{"compound": "α-cristobalite SiO₂(101) surface with a single-silanol density of 4.9 nm⁻²", "system": "reaction O-GaMe2* + O3 → O-GaMe(OOOMe)* (oxidant's insertion; following O-H* + GaMe3 → O-GaMe2* + CH4; the grafted Ga is bonded to one O and one OH of the surface), 1.63 nm² cell", "method": "RPBE//r²SCAN+rVV10", "remark": "not checked against measurements; a higher saddle may lie on the way; a lower path may exist; its electronic state is in doubt; one determinant describes ozone poorly; the saddle covers only a later part of the step; the saddle covers only part of the step; the saddle may be that of another motion", "Ea,rev [eV]": 2.28}
{"compound": "Ge(110):H (1 H per top Ge)", "system": "etch step (*Ge)(*GeH)2Ge• + BCl3(g) → (*Ge)(*GeH)2GeCl + BCl2(g) (the dangling bond taking Cl from BCl3), 1.36 nm² cell", "method": "r²SCAN+rVV10", "remark": "this method missed its lab check on barriers; semilocal DFT tends to lower or remove radicals' barriers; the product is barely a minimum", "backward barrier from the surface-bound products [eV]": 0.01}
{"compound": "β-Si₃N₄(0001) with a mixed termination of 6.0 NH and 6.0 Cl per nm²", "system": "etch step (*N)2(*NH)SiCl + H2O(g) → (*N)2SiCl(OH)···*NH2 (H2O adding across the Si-N back bond (to *NH)), 1.50 nm² cell", "method": "HSE06-D3(BJ)//r²SCAN+rVV10 with a CCSD(T) cluster correction", "remark": "r2SCAN+rVV10 missed its lab check on barriers; other bonds change too; the product isn't quite the equation's", "Ea,rev [eV]": 1.59}
{"compound": "SiO₂/Si(001) interface (model 2)", "system": "Si dangling bond (backed by three Si, a model of the Pb1 centre) near the interface, 1.1 Å into the Si from interface 2, total charge +1, reaction: Si-H → H in one of that atom's back bonds", "method": "r²SCAN", "remark": "one path at one site in one model; the same calculation in HSE06 missed its lab check", "Ea,rev [eV]": 0.38}
{"compound": "Si(100)-(2×1):H with one H per dimer atom", "system": "etch step (*Si)2(*SiH)SiH + Br(g) → (*Si)2(*SiH)Si• + HBr(g) (Br• taking H), 1.18 nm² cell", "method": "r²SCAN+rVV10", "remark": "this method missed its lab check on barriers; a barrierless path may exist; a lower path may exist; semilocal DFT tends to lower or remove radicals' barriers; the product is barely a minimum; the saddle may be that of another motion", "backward barrier from the surface-bound products [eV]": 0.00, "overall activation barrier including desorption (largest uphill energy difference from any state to a later one) [eV]": 0.30}
{"compound": "bare (001) face of GaAs with the β-type centered (4×4) reconstruction", "system": "reaction SbH3(g) → SbH2* + H* (dissociative adsorption) at the two atoms of one dimer (bare As and bare As), the dimer is the middle one of its block, 1.28 nm² cell", "method": "HSE06-D3(BJ)//r²SCAN+rVV10", "remark": "r2SCAN+rVV10 missed its lab check on barriers; other bonds change too", "Ea,rev [eV]": 0.44}
{"compound": "Ga dangling bond with two Sb and one O back-bond near the Al₂O₃/Ga-terminated GaSb(001) interface", "system": "0.2 Å into the GaSb from interface 1, the upper cation-terminated (001) face of GaSb against Al2O3, total charge 0, reaction: Ga• + HF → Ga-F + H", "method": "LC-ωPBE", "remark": "one path at one site in one model; the released atom ends up bonded, not free; an end point may not be fully relaxed; the climb out of an intermediate well exceeds this barrier; more than one step, with one saddle converged; the products have a lower arrangement; not checked against measurements", "Ea,rev [eV]": 1.30}
{"compound": "Si DB with Si_2O backbonding near the HfO₂/Si(001) interface", "system": "0.4 Å into the Si from interface 1, the upper (001) face of Si against HfO2, total charge +1, reaction: Si-H → bare Si + H in a nearby bond", "method": "HISS", "remark": "one path at one site in one model; the same calculation in HSE06 missed its lab check", "Ea,rev [eV]": 1.04}
{"compound": "(100)-(2×1) Si₀.₅Ge₀.₅ with one F on each dimer atom", "system": "etch step (*Ge)GeF3 + *Ge-F → *Ge + *Ge + GeF4(g) (GeF4 leaving, with a neighbour's F; once the site has reacted with 2 F2), 1.22 nm² cell", "method": "HSE06-D3(BJ)//r²SCAN+rVV10 with a ωB97M-V cluster correction", "remark": "r2SCAN+rVV10 missed its lab check on barriers; a higher saddle may lie on the way; one random arrangement of the alloy; the saddle covers only a later part of the step; the saddle covers only part of the step", "backward barrier from the adsorbed product state [eV]": 0.45}
{"compound": "hydroxyl-covered (0001) face of hexagonal La₂O₃ with an areal density of 10.0 OH nm⁻²", "system": "reaction O-H* + InMe3 → O-InMe2* + CH4 (first ligand exchange), 1.20 nm² cell", "method": "r²SCAN+rVV10", "remark": "this method missed its lab check on barriers; other bonds change too", "backward barrier from the adsorbed products [eV]": 1.30}
{"compound": "O vacancy near the o-Hf₀.₅Zr₀.₅O₂(100)/a-SiO₂ interface", "system": "1.8 Å into the amorphous SiO2 from interface 1, total charge 0, reaction: Si-Si + HF → Si-F + H-Si", "method": "HISS", "remark": "one path at one site in one model; an end point may not be fully relaxed; may include a change elsewhere in the stack; the path dips below its end; the products have a lower arrangement; not checked against measurements", "Ea,rev [eV]": 2.05, "reaction energy [eV]": -0.24}
{"compound": "clean AlN(10-10) surface", "system": "etch step *AlBr + HBr(g) → *AlBr-Br + H (on 1 N), where Br is shared with Al (HBr splitting its H-Br bond; once the site has reacted with 1 HBr), 0.93 nm² cell", "method": "RPBE//r²SCAN+rVV10", "remark": "not checked against measurements; a barrierless path may exist; the molecule first splits at other atoms; the product isn't quite the equation's", "reverse barrier from an intermediate [eV]": 2.39}
{"compound": "Si DB with Si_2O backbonding near the HfSiO₄/Si(001) interface", "system": "0.7 Å into the Si from interface 1, the upper (001) face of Si against HfSiO4, total charge +1, reaction: Si-H + H in a bond of the channel → bare Si + H2", "method": "HISS", "remark": "one path at one site in one model; the same calculation in HSE06 missed its lab check", "Ea,rev [eV]": 0.76}
{"compound": "carbon dangling bond with three silicon back bonds near the interface between SiO₂ and the polar surfaces of 4H-SiC", "system": "0.8 Å into the 4H-SiC from interface 2, the C face, (000-1), of 4H-SiC against SiO2, total charge 0, reaction: C-H → bare C + H on a nearby anion", "method": "RPBE", "remark": "one path at one site in one model; the products have a lower arrangement; the same calculation in HSE06 missed its lab check", "Ea,rev [eV]": 0.27, "reaction energy [eV]": 2.25}
{"compound": "amorphous Si₂N₂O with surface concentrations [NH₂] = 1.7 nm⁻², [OH] = 3.4 nm⁻² and [NH] = 3.4 nm⁻²", "system": "etch step (*NH)2(*O)SiF + HCl(g) → (*NH)(*O)SiClF + *NH2 (HCl breaking the Si-N back bond), at the Si that starts bonded to F at 1.59, O at 1.64, N at 1.69 and N at 1.71 Å, whose 1.71 Å bond breaks, 1.18 nm² cell", "method": "RPBE//r²SCAN+rVV10", "remark": "r2SCAN+rVV10 missed its lab check on barriers; a higher saddle may lie on the way; its edge-sharing tetrahedra may be unusually reactive; one patch of a glass that a learned potential made; one site of one small amorphous model; the saddle covers only a later part of the step; the saddle covers only part of the step; the surface is metastable, as it has a lower form", "Ea,rev [eV]": 0.64}
{"compound": "Ge dangling bond back-bonded to three O atoms near the GeO₂/Ge(001) interface", "system": "3.7 Å into the amorphous GeO2 from interface 2, total charge 0, reaction: Ge• + H2O → Ge-OH + H", "method": "HISS", "remark": "one path at one site in one model; the released atom ends up bonded, not free; not checked against measurements", "Ea,rev [eV]": 1.73}
{"compound": "anatase TiO₂(001) ALD starting surface with 4.7 terminal hydroxyls (OH) per nm²", "system": "reaction O-H* + O-Ti(NMe2)3* → (O)2Ti(NMe2)2* + HNMe2 (later ligand exchange; following O-H* + Ti(NMe2)4 → O-Ti(NMe2)3* + HNMe2; the grafted Ti is bonded to one O of the surface), 1.28 nm² cell", "method": "RPBE//r²SCAN+rVV10", "remark": "r2SCAN+rVV10 missed its lab check on barriers; may be largely strain; the forward barrier counts from a state in which a bond has already changed; the starting surface has a lower form", "reverse activation energy, taken as the largest rise from a minimum to a saddle point [eV]": 0.13}
{"compound": "a Si dangling bond (backed by three O) near the interface of SiO2 on Si0.75Ge0.25(110) strained to Si", "system": "4.3 Å into the amorphous SiO2 from interface 2, total charge 0, reaction: Si-H → bare Si + H on a nearby anion", "method": "r²SCAN", "remark": "one path at one site in one model; the products have a lower arrangement; the same calculation in HSE06 missed its lab check", "Ea,rev [eV]": 0.65, "reaction energy [eV]": 3.09}
{"compound": "hydroxylated β-Ga2O3(010), with 5.8 terminal OH and 5.8 bridging OH per nm²", "system": "reaction O-H* + ZnCl2 → O-ZnCl* + HCl (first ligand exchange), 1.37 nm² cell", "method": "rev-vdW-DF2//r²SCAN+rVV10", "remark": "r2SCAN+rVV10 missed its lab check on barriers; a higher saddle may lie on the way; a lower path may exist; the saddle covers only a later part of the step; the saddle covers only part of the step", "backward barrier from the adsorbed products [eV]": 0.68}